First-principles data

orthorhombic SrBF₅ in Pmn2₁, #31 / HSE12 / calculated band gap: 10.69 eV